Computed values

- SnGeSeTe (R3m), (11-20) surface, 6.3 Å film: DFT-PBEsol surface energy 0.44 J/m2
- FeNi5 (P4/mmm), (101) surface, 11.9 Å film: EAM (force field) surface energy 2.01 J/m2
- (001)-oriented monoclinic RuTiO₄ surface (P2₁/c), 9.7-Å-thick slab: DFT-PBEsol surface energy 1.33 J/m2
- (001)-oriented orthorhombic CoFe₂ surface (Fmmm), 11.9-Å-thick slab: DFT-PBEsol surface energy 2.83 J/m2
- (010)-oriented orthorhombic CoAuK₂O₄ surface (Amm2), 8.8-Å-thick slab: DFT-HSE06 surface energy 0.20 J/m2
- (001)-oriented orthorhombic Co₃TaTi₂ surface (Imma), 5.9-Å-thick slab: PET-OMat-S (machine-learned potential) surface energy 2.02 J/m2
- (100)-oriented tetragonal GaNi₂Hf₂ surface (P4/mbm), 10.3-Å-thick slab: DFT-PBEsol surface energy 2.34 J/m2
- (100)-oriented tetragonal praseodymium tetraboride surface (P4/mbm), 3.6-Å-thick slab: r2SCAN+SOC (remark: doubtful: it includes the strain energy of another functional's geometry) surface energy 1.91 J/m2
- (100)-oriented monoclinic SnK₂Br₄ surface (C2/m), 6.2-Å-thick slab: DFT-PBEsol surface energy 0.15 J/m2
- (100)-oriented tetragonal ZnHg₂Te₃ surface (I4̄m2), 9.0-Å-thick slab: DFT-PBEsol surface energy 0.22 J/m2
- (110)-oriented tetragonal ZnNi₄Sc₅ surface (P4/mmm), 8.9-Å-thick slab: DFT-PBEsol surface energy 1.43 J/m2
- (001)-oriented scheelite-type cesium pertechnetate surface (I4₁/a), 7.0-Å-thick slab: DFT-HSE06 surface energy 0.10 J/m2
- Y2CuGa (P4/mmm), (110) surface, 7.3 Å film: DFT-PBEsol surface energy 1.17 J/m2
- (112̄0)-oriented hexagonal Ru₇Mo surface (P6̄m2), 6.8-Å-thick slab: DFT-PBEsol surface energy 3.61 J/m2
- (010)-oriented orthorhombic PdHfSi₂ surface (Pmc2₁), 7.0-Å-thick slab: DFT-r2SCAN surface energy 2.56 J/m2
- (0001)-oriented rhombohedral Co₃Ti surface (R3̄m), 18.4-Å-thick slab: MEAM (force field) surface energy 2.45 J/m2
- (110)-oriented cubic NbFr₂Br₆ surface (Fm3̄m), 7.6-Å-thick slab: PET-MAD-S 1.6 (machine-learned potential) surface energy 0.17 J/m2
- (110)-oriented cubic GaCu₂Zr surface (Fm3̄m), 4.3-Å-thick slab: HISS (remark: doubtful: it includes the strain energy of another functional's geometry) surface energy 1.62 J/m2
- (001)-oriented monoclinic NaSO₂ surface (P2/c), 8.6-Å-thick slab: DFT-PBEsol surface energy 0.47 J/m2
- RhO2 (Pa-3), (110) surface, 5.1 Å film: MACE-MPA-0 (machine-learned potential) surface energy 1.21 J/m2
- Ru5Pt (P-6m2), (11-20) surface, 4.1 Å film: DFT-r2SCAN surface energy 3.09 J/m2
- (110)-oriented tetragonal InRuZrSc surface (P4mm), 9.1-Å-thick slab: r2SCAN+SOC (remark: doubtful: it includes the strain energy of another functional's geometry) surface energy 1.59 J/m2
- (100)-oriented tetragonal Zn₂CdSSe₂ surface (I4̄m2), 8.0-Å-thick slab: DFT-PBEsol surface energy 0.38 J/m2
- (001)-oriented monoclinic Cu₄Y₃Si₂ surface (C2/m), 7.7-Å-thick slab: HISS (remark: doubtful: it includes the strain energy of another functional's geometry) surface energy 1.20 J/m2
- (101̄0)-oriented trigonal RhNaS₂ surface (P3̄m1), 9.3-Å-thick slab: HSE12s (remark: doubtful: it includes the strain energy of another functional's geometry) surface energy 0.85 J/m2
- (100)-oriented orthorhombic Ir₂Si surface (Pnma), 7.9-Å-thick slab: r2SCAN+SOC (remark: doubtful: it includes the strain energy of another functional's geometry) surface energy 2.46 J/m2
- Sr2NiGe2 (C2/m), (010) surface, 4.3 Å film: PET-OMAD-S (machine-learned potential) surface energy 0.61 J/m2
- Pt7Ag5 (P2/m), (100) surface, 5.9 Å film: HSE12s (remark: doubtful: it includes the strain energy of another functional's geometry) surface energy 1.54 J/m2
- (110)-oriented tetragonal Al₅Ni₂Co₂Rh surface (P4/mmm), 6.1-Å-thick slab: DFT-PBEsol surface energy 2.10 J/m2
- (110)-oriented cubic AlCuIrNb surface (F4̄3m), 8.7-Å-thick slab: DFT (LDA) (remark: doubtful: it includes the strain energy of another functional's geometry) surface energy 2.45 J/m2
- (112̄0)-oriented trigonal AlBNP surface (P3m1), 9.5-Å-thick slab: DFT (LDA) (remark: doubtful: it includes the strain energy of another functional's geometry) surface energy 1.62 J/m2
- (100)-oriented tetragonal NiPt₂W surface (I4/mmm), 7.6-Å-thick slab: DFT-PBEsol surface energy 2.80 J/m2